{"formula": "anatase titanium dioxide", "case": "iron substituting for titanium (Fe_Ti), lowest-energy configuration for each charge state", "xc": "HSE", "remark": "the supercell may bias an open shell's anisotropy; it may have changed its form; not checked against measurements", "defect level E(0/-1) − E_v, (001) biaxial strain of -2% [eV]": 1.286}
{"formula": "4H-silicon carbide", "sg": "P63mc, #186", "case": "complex formed by a missing carbon atom and a hydrogen interstitial defect (V_C–H_i), lowest-energy configuration for each charge state", "xc": "HSE", "remark": "it may have changed its form; not checked against measurements", "defect level E(+3/+1) − E_v, (001) biaxial strain of -2% [eV]": 0.525, "defect level E(+3/+1) − E_v, (001) biaxial strain of +2% [eV]": 0.799}
{"formula": "β-gallium oxide", "case": "complex formed by germanium substituting for gallium and interstitial oxygen (Ge_Ga–O_i), lowest-energy configuration for each charge state", "xc": "HSE", "remark": "its two charges lie on unlike sites or axes; it may have changed its form; not checked against measurements", "defect level E(+1/-1) − E_v, (001) biaxial strain of -2% [eV]": 2.630}
{"formula": "HfSiO4 (hafnium silicate)", "sg": "I41/amd, #141", "case": "silicon antisite on the hafnium site (Si_Hf), lowest-energy configuration for each charge state", "xc": "HSE", "remark": "the supercell may bias an open shell's anisotropy; it may have changed its form; a charge isn't stable at this strain; not checked against measurements", "defect level E(0/-1) − E_v, (001) biaxial strain of -2% [eV]": 5.972}